{"formula": "rutile GeO2", "sg": "P42/mnm", "xc": "r²SCAN", "E_form [eV atom⁻¹]": -1.82, "observed": "formation enthalpy = -2.0045 eV/atom (crII, 298.15 K)"}